Calculated properties

Q: What does rev-vdW-DF2 give for the band of the Al-N stretch of NH bonded to Al and Hf (mixed with the Hf-N stretch of NH bonded to Al and Hf; wag of NH2 bonded to Al and Hf; one mode per cell) at the reacting site after the step N-H* + HfCl4 → N-HfCl3* + HCl on NH2/H-terminated AlN(10-10) (one NH2 on each surface Al, one H on each surface N) (slab model with a cell area of 0.9 nm²) (remark: the product may have lower forms)?
A: The ⟨d⟩ of the stretching bonds is 1.839 Å.

Task: estimate the r2SCAN + Kubo-Greenwood on PBEsol geometries result for CaSi with an amorphous structure (prepared by melt quenching, static atoms) (remark: this method missed its lab check on glasses; the true value may be far higher, owing to localization; it may even be an insulator; a learned potential made the glass).
Answer: residual resistivity ρ0 1140 micro-ohm cm

Task: estimate the harmonic transition-state theory on r2SCAN+rVV10//rev-vdW-DF2 result for MoO2Cl2* + SiH3* → MoO2Cl* + SiH3Cl* on Mo(111) (remark: the same calculation in rev-vdW-DF2 missed its lab check on barriers; only an estimate, as no saddle converged).
Answer: common logarithm of the rate constant of the forward reaction in s⁻¹ per site, at 200 °C and unit coverages -20.3, common logarithm of the rate constant of the forward reaction in s⁻¹ per site, at 300 °C and unit coverages -14.2, common logarithm of the rate constant of the forward reaction in s⁻¹ per site, at 400 °C and unit coverages -9.8 and log10 of the reverse rate coefficient in s⁻¹ per surface site at 300 °C, for unit coverages of the reacting species -1.0

Task: estimate the HSE06 on r2SCAN+rVV10 geometries result for cubic zinc-blende AlN with 16.7% of the cations substituted by Be and 16.7% by Hf (fully relaxed Al32Be8Hf8N48 supercell, one special quasi-random structure) (remark: not checked against measurements).
Answer: VBM relative to wurtzite, aligned at the anions -0.49 eV and ΔCBM vs. wurtzite, anion alignment -0.64 eV

Q: What does PBEsol (partly with r2SCAN force constants) + T-matrix and Boltzmann transport give for As_Mg in magnesia (MgO) (q = +3, no scattering by free electrons or holes) (remark: the same calculation in r2SCAN missed its lab check on dopants that give free carriers; the defect's scattering is probably a little low)?
A: The defect concentration giving ΔκL/κL,0 = −10% at 300 K is 2.5e+19 per cm³ and the defect concentration giving ΔκL/κL,0 = −50% at 300 K is 3.7e+20 per cm³.

Q: What does ωB97M-V//ωB97X-D3(BJ) give for the gas-phase dissociation HfI2⁺ → HfI + I⁺ (remark: not checked against measurements; includes a large, rough spin-orbit shift)?
A: The energy of dissociation at 0 K is 6.62 eV.

Task: estimate the DFT (r2SCAN) result for an extra In atom in amorphous SiO2 with one OH group per six Si (charge q = +1, average of all cells) (remark: the glass is a bond-switching model).
Answer: Q_Bader(In) at the initial minimum of the migration path 0.91 e, net spin moment at the start of migration 0 μB, distance from In to its nearest atom at the start of migration 2.57 Å and E_strain of the glass (initial state of migration) 0.39 eV

Task: estimate the LAK on r2SCAN geometries result for a Zn atom (bonded to 5 O; to 4 O without the defect; 3.99 Å from the defect) at an O vacancy (charge 0; the missing O was bonded to 3 In and 1 Ga; nearest metals In at 2.2 Å, Ga at 2.2 Å, In at 2.4 Å, In at 2.8 Å and In at 3.0 Å) in InGaZnO4 (amorphous, low density, 5.53 g/cm³) (remark: such values missed their lab check; a learned potential made the glass).
Answer: ⁶⁷Zn NQCC (C_Q) 21.0 MHz

Q: What does DFT (LDA) give for tetragonal (P42/nmc) ZrO2 with Ga on 6.25% of the cation sites and compensating vacancies on 1.56% of the O sites (clamped to the polar phase's (001) plane at -2% biaxial strain, in its own lowest orientation, one quasi-random Zr30Ga2O63 cell) (remark: the same calculation in r2SCAN+rVV10 missed its lab check)?
A: The mean static dielectric constant at fixed strain is 32.3, the ε⊥ at constant strain (4-fold axis in-plane) is 37.3, the minimum principal value of the static relative permittivity tensor at fixed strain is 21.7, the intermediate principal clamped static permittivity ε^S is 37.1 and the largest principal static dielectric constant at fixed strain is 38.1.

Q: What does optB88-vdW//rev-vdW-DF2 give for the reaction TiBr2* + H* → TiBr* + HBr* on Si-terminated C54-TiSi2(111) (remark: this method puts whole depositions too far uphill)?
A: The reaction energy with each species adsorbed separately is 1.34 eV.

Q: What does ωB97M-V//ωB97X-D3(BJ) give for gaseous InCl2(OMe) (name: dichloro(methoxo)indium)?
A: The O 2p character of the orbital vacated on vertical ionization is 75 %, the H 1s character of the orbital vacated on vertical ionization is 13 %, the C 2p character of the orbital vacated on vertical ionization is 6 % and the root-mean-square orbital radius r_rms of the electron removed by vertical ionization is 1.4 Å.

Task: estimate the DFT (r2SCAN) result for silicon (Si) [Fd-3m] (sheared along [100] on (001), cell otherwise free to relax).
Answer: E_strain at shear strain γ = 1.4% 1.0 meV/atom, E_strain at shear strain γ = 3.5% 6.3 meV/atom, E_strain at shear strain γ = 7% 25.3 meV/atom, E_strain at shear strain γ = 10.5% 56.3 meV/atom, E_strain at shear strain γ = 14% 97.6 meV/atom and E_strain at shear strain γ = 17.5% 147.5 meV/atom

Q: What does r2SCAN+rVV10//rev-vdW-DF2 give for SiH3N(CH3)2 adspecies on the Si termination of tetragonal MoSi2(112) (remark: the same calculation in rev-vdW-DF2 missed its lab check on binding energies)?
A: The harmonic ΔG_ads at 200 °C, 10 Pa is 0.02 eV, the harmonic ΔG_ads at 300 °C, 10 Pa is 0.30 eV and the harmonic ΔG_ads at 400 °C, 10 Pa is 0.57 eV.

Task: estimate the DD-r2SCAN result for Ti_i in monoclinic hafnia (spin-polarized, total moment 1 μB at charge state +3 and 0 μB at charge state +2) (remark: the spin is unsure; a lower electronic state was found; such values missed their lab check).
Answer: vertical photoluminescence energy for electron capture at charge +3 1.85 eV and vertical photoionisation energy for electron release from charge state +2 3.83 eV

Q: What does one-shot HSE06 on r2SCAN+rVV10 orbitals and geometries give for an isolated slab with 7 metal-atom layers built from bulk non-polar Pbcn Hf0.5Zr0.5O2 in the (011) orientation (Miller indices referred to a 4.9 × 5.7 × 5.2 Å cell, alternating Hf and Zr planes, clean surface) (remark: not checked against measurements)?
A: The surface energy γ (mean of both faces) is 1.6 J/m², the energy with respect to the bulk monoclinic (P21/c) phase is 625.0 meV per cation and the energy of the uncleaved crystal above the bulk monoclinic phase (space group P21/c) is 82.2 meV per cation.

Q: What does PBE0-D3(BJ)/SMD//B3LYP-D4 give for the formation of SiF4 and SnH4 from HF and SiF3(SnH3) in aqueous solution (1 M in pure H2O, no dissociation, no explicit solvent waters) (remark: checked against only a few measurements; the continuum hydrates HF too weakly)?
A: The Gibbs free energy of reaction at 25 °C is -94.0 kJ/mol.

Task: estimate the DFT (r2SCAN) result for B2 TiRh [Pm-3m] (remark: not checked against measurements; the lattice has imaginary phonons at 295 K in one or more functionals).
Answer: open Fermi surface sheets as a percentage of total Fermi surface area 76 % and contribution of closed electron sheets to the total Fermi surface area 24 %

Q: What does r2SCAN+rVV10 give for the ligand transfer F* + HCl → Cl* + HF, which hands Cl to a top Sc atom (originally bonded to 5 F) on five-coordinate site of ScF3(100) (in-plane supercell area: 1.62 nm2) (remark: this method missed its lab check on barriers; a barrierless path may exist; a higher saddle may lie on the way; a lower path may exist; the saddle covers only a later part of the step; the saddle covers only part of the step; the saddle may be that of another motion)?
A: The reverse barrier height referenced to the adsorbed products is 0.25 eV.

Q: What does optB88-vdW//rev-vdW-DF2 give for SiH3* on Co(0001) (periodic surface cell of 0.85 square nanometres) (remark: not checked against measurements)?
A: The ΔEf per adsorbate at 1.2 nm^-2 vs. SiH4(g) and H2(g), mean is -1.49 eV and the ΔEf per adsorbate at 2.4 nm^-2 vs. SiH4(g) and H2(g), mean is -1.35 eV.

Q: What does hybrid DFT (HSE06) give for the (F_i + As_Si) complex in quartz (silicon dioxide) [P3_221] (charge -1, spin 1/2, about C1 symmetry, nucleus: F with 1 As at 1.84 Å, part of the defect, 1.84 Å from the atom with the most spin) (remark: this charge is never the stable one; in a test radical the isotropic part was over 25% off the all-electron value)?
A: The ¹⁹F isotropic hfc constant is 294 MHz and the b(¹⁹F) in A∥ = a + 2b is 163 MHz.

Q: What does r2SCAN + Landauer transport give for N guest atoms at the symmetric (11-21)[1-100] tilt boundary of hcp Ru (interstitial solute, areal density 1.19 nm⁻²) (remark: this method missed its lab check on pure metals' clean boundaries; may not be converged)?
A: The additional specific resistance due to the solute is 0.068 fΩ m², the Sharvin-corrected specific resistance is 0.464 fΩ m², the average electron reflection coefficient is 42.1 % and the Landauer conductance per unit cross-sectional area is 0.9069 ×10¹⁵ S/m².

Q: What does LAK give for substitutional O at the N site in an amorphous Al2O3 stack between TiN(001) electrodes (site in the electrode's interface layer (interface 1), CN(Al) = 1, CN(Ti) = 5, 8.6×10¹³ cm⁻²) (remark: one site in one model; includes a wider rearrangement of the stack; only its sign was checked against measurements)?
A: The electron Schottky barrier shift (positive if the effective work function rises) is -0.05 eV.

Task: estimate the r2SCAN + a Boltzmann size-effect model result for CaAg [Cmcm] (J ∥ [001] on (110), single crystal, Fuchs-Sondheimer-type diffuse surfaces with p = 0) (remark: not checked against measurements; its bulk resistivity comes from a calculation that missed its lab check).
Answer: resistivity of a 5 nm wide square wire at 295 K 21.1 micro-ohm cm, resistivity of a 10 nm wide square wire at 295 K 14.6 micro-ohm cm and resistivity of a 20 nm wide square wire at 295 K 11.1 micro-ohm cm

Q: What does CCSD(T)//ωB97X-D3(BJ) give for the gas-phase dissociative electron attachment e⁻ + Si(OH)2(OMe) → Si(OH)(OMe) + OH⁻ (remark: not checked against measurements)?
A: The 0 K thermochemical threshold energy is 1.59 eV.

Q: What does HSE06 on r2SCAN geometries give for an O atom (bonded to 2 Ga and 2 Zn; 3.48 Å from the defect) at interstitial H (charge -1; as a hydroxyl; nearest metals Ga at 2.4 Å, Ga at 2.5 Å, Zn at 2.5 Å, Ga at 2.7 Å and Ga at 2.9 Å) in amorphous Ga-Zn mixed oxide with a molar Ga-to-Zn ratio of 1:1 (remark: such values missed their lab check; a learned potential made the glass; metals trap two of the electrons, and in HSE06 such forms are almost never as stable as charge +1; includes a lasting rearrangement of the glass)?
A: The ¹⁷O NMR quadrupolar coupling parameter C_Q is -4.29 MHz.

Q: What does r2SCAN+rVV10//rev-vdW-DF2 give for CH2C(CH2)N on Si-terminated TaSi2(10-12) (remark: the same calculation in rev-vdW-DF2 missed its lab check)?
A: The formation energy (gas-phase references: CH4, NH3, H2) is 2.85 eV.

Q: What does r2SCAN+rVV10 give for tetragonal (P42/nmc) ZrO2 with In on 6.25% of the cation sites and compensating vacancies on 1.56% of the O sites (clamped to the polar phase's (111) plane at +2% biaxial strain, in its own lowest orientation, one quasi-random Zr30In2O63 cell) (remark: not checked against measurements; the tetragonal cell is distorted, and is tetragonal only on average)?
A: The mean electronic dielectric constant is 4.98.

Task: estimate the PBE0-D3(BJ)/SMD//B3LYP-D4 result for joint attack of aqueous H3PO4 and H3O⁺ on cluster-modeled low-k organosilicate (Si(CH3)(OH)2-OSiH3) with Si-O bond rupture (1 M pre-complexed etchant, +3 explicit H2O, associative route) (remark: this method missed its lab check; the change with temperature is unreliable).
Answer: log10 of the Eyring rate constant per bond (s⁻¹) at 80 °C and 1 M preassociated etchant 0.7 and log10 of the Eyring rate constant per bond (s⁻¹) at 160 °C and 1 M preassociated etchant 0.9

Q: What does r2SCAN+rVV10//rev-vdW-DF2 give for SiH2N(C(CH3)(NCH(CH3)2))(CH(CH3)2)* → iPr-amd* + SiH2* on Cu(111) (iPr-amd: N,N'-diisopropylacetamidinate) (remark: not checked against measurements)?
A: The reaction energy with each species adsorbed separately is 0.35 eV.

Task: estimate the LC-ωPBE-D3(BJ)/SMD//B3LYP-D4 result for the aqueous cleavage of the Si-N bond of Si(OH)2-NH in the ring Si(OH)2NH(SiH2NH)3 (a cluster model of silicon nitride) by water (3 additional explicit water molecules, pure water, associative mechanism) (remark: this method missed its lab check; a lower path may exist; ωB97M-V's Si-N barriers are far below those from measured etch rates).
Answer: free energy of activation ΔG_act (25 °C, max. rise from reactants or any prior minimum) 82.5 kJ/mol and log10 of the per-bond transition state theory rate in s⁻¹ at 25 °C in pure H2O -1.7

Task: estimate the r2SCAN+rVV10 result for wurtzite-structure GaN with 33.3% of its cation sites occupied by In ((0001) film, +1% biaxial strain, one Ga32In16N48 SQS).
Answer: Bader charge of Ga (average) 1.65 e, Bader charge of In (average) 1.56 e and Bader charge of N (average) -1.62 e

Q: What does DFT (r2SCAN) give for the (Si_C + Mg_Si) complex in 4H-silicon carbide [P6_3mc] (4H polytype, charge 0, C3v symmetry, local vibrational mode: the 2nd highest of 2, mostly of atoms other than the defect's Mg, 2-fold degenerate, in a phonon gap)?
A: The fraction of the mode's kinetic energy on a C atom 2.02 Å from the defect's Mg atom (largest fraction among 3 such atoms) is 0.20, the mode KE fraction on one C at 2.02 Å from defect Mg (2nd highest of 3 values) is 0.09, the squared amplitude of the normalised mass-weighted eigenvector on a Si atom 2.53 Å from the defect Mg, larger of 2 such values is 0.07, the kinetic energy fraction of the mode localized on a Si neighbor at 2.44 Å from the defect Mg is 0.06, the mode KE fraction on one nearby Si is 0.05 and the kinetic energy fraction of the mode localized on a Si neighbor at 2.54 Å from the defect Mg is 0.05.